DFT results

compound & symmetry & theory & m$_{e}$* (∥ ab) [m0] & effective mass of electrons along the crystallographic c axis [m0] \\
\hline
InMgTlBr$_{6}$ & P312, trigonal & r2SCAN+rVV10 & 1.3 & 0.83 \\